DFT results

DFT (r2SCAN) run on orthorhombic Zr₁₀Rh₉Bi₁₀ [C222, No. 21] finished: bulk modulus = 127 GPa
an optimally tuned hybrid with spin-orbit coupling run on triclinic SbI₃Br₂Cl₆ [P1̄, No. 2] finished: theoretical band gap = 2.79 eV
hybrid DFT (HSE06) run on hexagonal CaInPTe [P6₃mc, No. 186] finished: theoretical least direct gap = 0.59 eV, theoretical band gap with spin-orbit coupling = 0.34 eV
DFT (r2SCAN) run on Sr5Rh16O32 [Cm] finished: mean surface energy of the equilibrium shape = 0.61 J/m², share of the equilibrium shape on its main form of face = 67 %, flatness of the equilibrium shape = 4.03, elongation of the equilibrium shape = 1.13, formation energy of a 5 nm particle = -1.226 eV per atom
DFT (r2SCAN) run on CaPr2Y2Pt2Bi [I-42m] (remark: 4f moments left out) finished: magnetic moment = 0.03 μB/atom
DFT (r2SCAN) run on chalcopyrite MgSnP₂(100) surface finished: surface energy = 0.86 J/m2
DFT (r2SCAN) run on tetragonal TiAl₂Ge [I4/mmm, No. 139] finished: volume = 15.5 Å³/atom
evGW0 from r2SCAN run on rhombohedral KSc(CO₃)₂ [R3̄, No. 148] finished: least direct gap by evGW0 = 8.16 eV
DFT (r2SCAN) run on TaNi5Be2 [P4/mmm], (112) surface finished: adsorption energy of H by r2SCAN = -0.76 eV, adsorption energy of N by r2SCAN = -1.00 eV, adsorption energy of H less that of N by r2SCAN = 0.24 eV
DFT (r2SCAN) run on monoclinic Ca₄AlTaO₈(110) surface [P2₁/c, No. 14] finished: surface energy = 1.27 J/m2
DFT (r2SCAN) run on Ni3Ga3Al [I41/acd] finished: theoretical band gap = 0.00 eV
hybrid DFT (HSE06) run on hexagonal Sr₃Lu(BO₃)₃ [P6₃, No. 173] finished: formation energy = -3.02 eV/atom
DFT (r2SCAN) run on tetragonal NaMn₇Ir₆As [P4/nmm, No. 129] finished: largest atomic moment = 3.54 μB, lead of parallel spins over the best other order = -169 meV per magnetic atom
r2SCAN+rVV10 run on orthorhombic ordered AlGe₀.₇₅Si₀.₂₅SbO₆ [Cmm2, No. 35] finished: formation energy = -2.31 eV/atom
DFT (r2SCAN) run on trigonal Ta₈C₇ [P3̄m1, No. 164], rich: C finished: surface energy of the lowest termination of the easiest face at the C-rich limit = 2.28 J/m²
DFT (r2SCAN) run on Tl3Mg2Nb3O14 [R-3m] finished: formation energy = -2.15 eV/atom
HSEsol run on rhombohedral Mg₆Zn₇InTe₇Se₇ [R3, No. 146] finished: formation energy = -0.89 eV/atom
DFT (r2SCAN) run on trigonal Ra₂InPaO₆ [P3̄m1, No. 164] finished: formation energy = -3.03 eV/atom
hybrid DFT (HSE06) run on monoclinic SrSn₃Se₄ [Pm, No. 6] finished: theoretical band gap = 0.89 eV
DFT (r2SCAN) run on triclinic Cu₆MnHfSb₆F₄₂ [P1̄, No. 2] finished: formation energy = -2.39 eV/atom
DFT (r2SCAN) run on trigonal Mg₂CdAs₂ [P3̄m1, No. 164] finished: density = 4.71 g/cm³, energy above competing phases = 72 meV/atom, cohesive energy = 2.56 eV/atom
r2SCAN+rVV10 run on InAl3Sb4 [Pmm2] finished: formation energy = -0.22 eV/atom
r2SCAN+rVV10 run on Mo7Se20 [P3] finished: magnetic moment = 0.00 μB/atom
DFT (r2SCAN) run on Rb2Na2Bi2Ge2O7(CO3)2 [C2] finished: volume = 14.8 Å³/atom